Hf5Si3 (P63/mcm, #193), point defect Sc_Hf (15-fold site), dopant: Sc, 10% by r2SCAN+SOC → density of states within about 0.4 eV of the Fermi level 0.461 states/eV per atom
Ga9Ir2Y3 (C2/m, #12), point defect Y_Ir^{0}, 28 atoms/cell by HSE → density of states within about 0.4 eV of the Fermi level 0.264 states/eV per atom
Zr2Si (I4/mcm), Mo substituting for Si, 1 in 8 by HSE → density of states within about 0.4 eV of the Fermi level 0.553 states/eV per atom
GaCoRuZr (F-43m, #216), point defect Zr_Ga^{0}, 32 atoms/cell by WC → density of states within about 0.4 eV of the Fermi level 0.407 states/eV per atom